First-principles data

Substitutional In on the Cd site (site 3 of 5) in ordered CdSe0.4Te0.6 in Cm (1 in 15) was studied in r2SCAN meta-GGA, where its unit cell dimension a equals 7.852 Å, its unit-cell parameter b equals 4.533 Å, its c lattice constant equals 18.72 Å, its average distance from the dopant site to its 4 nearest neighbors equals 2.881 Å and its relative change in volume per atom equals 1.075 %.